Simulation summary

According to ωB97M-V//r2SCAN+rVV10, the reaction O-H* + Zr(NEtMe)4 → O-Zr(NEtMe)3* + HNEtMe (first ligand exchange) on amorphous Ta2O5 with 4.7 OH per nm² (1.27 nm² cell) (remark: r2SCAN+rVV10 missed its lab check on barriers; no saddle was found; one patch of a glass that a learned potential made; the path ends above the lowest product, and the step's own rise may be far lower) has a max(E_j − E_i) over all states i and later states j of the reaction path, including the desorbed state of 1.16 eV.